Task: estimate the HSE06 result for Ba₅Al₂Se₈ (space group Cmce, no. 64).
Answer: theoretical band gap Eg 3.2 eV

Q: What does r2SCAN give for La₄CoSi (space group P-1, no. 2)?
A: The average net Bader charge per La atom is 0.83 e, the average net Bader charge per Co atom is -1.37 e and the average net Bader charge per Si atom is -1.94 e.

Q: What does r2SCAN give for LiSrPd (space group P4/nmm, no. 129)?
A: The Pd 4d orbital occupancy per atom is 9.8 and the normalized first moment of the occupied Pd 4d projected density of states about EF is -2.58 eV.

Q: What does r2SCAN give for Sr₂PtSnO₆ (space group P2₁/c, no. 14)?
A: The minimum platinum–oxygen bond distance d_min is 2.03 Å, the minimum tin–oxygen bond distance d_min is 2.05 Å and the minimum strontium–oxygen bond distance d_min is 2.47 Å.

Task: estimate the r2SCAN result for Ba₂AgAu (space group Amm2, no. 38).
Answer: maximum ρλ over the transport axes 28.1 ×10⁻¹⁶ Ω m²

Task: estimate the r2SCAN result for La₂RhN₃ (space group Immm, no. 71).
Answer: absorptive part ε2 of the interband dielectric function averaged from 800 to 2500 nm 5.1

Q: What does r2SCAN give for Ta₄MnCo (space group I422, no. 97)?
A: The spectral width of the hyperbolic regime is 0.00 eV and the absorptive part ε2 of the interband dielectric function averaged from 800 to 2500 nm is 56.

Task: estimate the r2SCAN + SOC result for C₁₁H₈N₂ (space group Cc, no. 9).
Answer: spin-splitting energy ΔE (VB) 0.00 meV and spin-orbit-induced spin splitting in the conduction band 0.00 meV